* AgGa2AsSe2 [I-4m2, no. 119]: r2SCAN+rVV10 and r2SCAN average longitudinal optical (LO) phonon energy 26 meV
* K2O2 [Cmce], at 300 K: r2SCAN lattice thermal conductivity along the a axis within a single 100 nm grain 2.5 W/m·K, phonon thermal conductivity in the b direction inside one 100 nm grain 2.2 W/m·K, intragranular κ_lat along the c axis (grain size 100 nm) 2.5 W/m·K